Calculated properties

Crystal; Space group; Case; Method; Calculated band gap [eV]; expt.
Ru6Ir; P-3m1; -0.8% biaxial strain in the (10-10) plane; GGA-PBEsol; 0.0; -
cubic Mg3P2; No. 224; -; GW (G₀W₀@PBE); 1.7; Mg3P2 (Ia-3): band gap = 1.6 eV (approximate value)
Ca2ZrSnO6; P4/mmm; on the lattice of Pb2ZrSnO6; PBE0@PBE; 4.4; -
trigonal ZrSe2; No. 164; P = 3 GPa; HSE; 0.5; ZrSe2 (P-3m1) at ambient pressure: optical gap = 1.2 eV (nominal composition, actually Se-deficient, optical measurements)
tetragonal Al4PtMn; No. 139; -; GGA-PBE; 0.0; -
tetragonal TeSe; No. 123; -; LDA; 0.0; Se0.5Te0.5 (alloy, P3121): optical gap = 0.75 eV (approximate, nominal composition, optical absorption)
SnSiO4; Cmmm; -1% uniaxial strain along [001]; HSE06@PBE; 3.7; -
orthorhombic AuNaCl2; No. 38; P = 1 GPa; GGA-PBEsol; 0.0; -
trigonal HgMg5S6; No. 156; -; GGA-PBEsol; 1.4; -
cubic TiPbO3; -; P = 7.5 GPa; HSE; 2.7; -
tetragonal Hf2ZrBa3O9; No. 123; lattice fixed to that of Pb3ZrHf2O9; LDA; 3.4; -
cubic Zr3PbO4F6; No. 225; -; HSE06@PBE; 4.2; -